We ran DFT-r2SCAN on PtSiS (space group Pbca, orthorhombic) and found that its minimum silicon–sulfur bond distance d<sub>min</sub> is 2.21 angstrom and its minimum platinum–silicon bond distance d<sub>min</sub> is 2.36 angstrom.
We ran DFT-r2SCAN on Na2Al2As3 (space group P21/c) and found that its minimum aluminum–arsenic bond distance d<sub>min</sub> is 2.44 angstrom, its nearest-neighbour As–As distance is 2.51 angstrom and its minimum sodium–arsenic bond distance d<sub>min</sub> is 2.84 angstrom.
When Y2GaTe (space group Cmcm) is calculated with r²SCAN+rVV10, the nearest-neighbour Ga–Ga distance is 2.69 angstrom, the minimum yttrium–gallium bond distance d<sub>min</sub> is 3.00 angstrom and the minimum yttrium–tellurium bond distance d<sub>min</sub> is 3.08 angstrom.
When MgZrAl2 (space group P4/mmm) is calculated with DFT-r2SCAN, the minimum magnesium–aluminum bond distance d<sub>min</sub> is 2.94 angstrom and the minimum zirconium–aluminum bond distance d<sub>min</sub> is 2.94 angstrom.
When Sr<sub>3</sub>CaMn<sub>2</sub>FeO<sub>10</sub> (space group I4mm, tetragonal) is calculated with r²SCAN+U, the minimum iron–oxygen bond distance d<sub>min</sub> is 1.88 angstrom, the minimum manganese–oxygen bond distance d<sub>min</sub> is 1.90 angstrom, the minimum strontium–oxygen bond distance d<sub>min</sub> is 2.51 angstrom and the minimum calcium–oxygen bond distance d<sub>min</sub> is 2.63 angstrom.
When Na<sub>3</sub>Cm<sub>2</sub>(BO<sub>3</sub>)<sub>3</sub> (space group Amm2, orthorhombic) is calculated with DFT-r2SCAN, the minimum boron–oxygen bond distance d<sub>min</sub> is 1.36 angstrom, the minimum sodium–oxygen bond distance d<sub>min</sub> is 2.32 angstrom and the nearest-neighbour distance d(Cm–O) is 2.37 angstrom.
We ran r²SCAN+rVV10 on Au2GeS3 (space group Cmc21) and found that its minimum germanium–sulfur bond distance d<sub>min</sub> is 2.22 angstrom and its minimum gold–sulfur bond distance d<sub>min</sub> is 2.32 angstrom.
When NaLiSn<sub>2</sub>I<sub>6</sub> (space group R3, rhombohedral) is calculated with r²SCAN+rVV10, the minimum lithium–iodine bond distance d<sub>min</sub> is 2.97 angstrom, the minimum sodium–iodine bond distance d<sub>min</sub> is 3.11 angstrom and the minimum tin–iodine bond distance d<sub>min</sub> is 3.13 angstrom.
We ran DFT-r2SCAN on NiAuSn4 (space group P4/mmm) and found that its minimum nickel–tin bond distance d<sub>min</sub> is 2.74 angstrom and its minimum gold–tin bond distance d<sub>min</sub> is 2.88 angstrom.
When PdCuSi (space group P4/nmm, tetragonal) is calculated with DFT-r2SCAN, the minimum palladium–silicon bond distance d<sub>min</sub> is 2.38 angstrom and the minimum copper–silicon bond distance d<sub>min</sub> is 2.43 angstrom.
When FePt<sub>8</sub>Al<sub>2</sub> (space group C2/m, monoclinic) is calculated with DFT-r2SCAN, the minimum platinum–aluminum bond distance d<sub>min</sub> is 2.54 angstrom and the minimum iron–platinum bond distance d<sub>min</sub> is 2.60 angstrom.
We ran r²SCAN+rVV10 on Sr3La3ScTe8 (space group R-3m) and found that its minimum scandium–tellurium bond distance d<sub>min</sub> is 3.03 angstrom, its minimum lanthanum–tellurium bond distance d<sub>min</sub> is 3.22 angstrom and its minimum strontium–tellurium bond distance d<sub>min</sub> is 3.26 angstrom.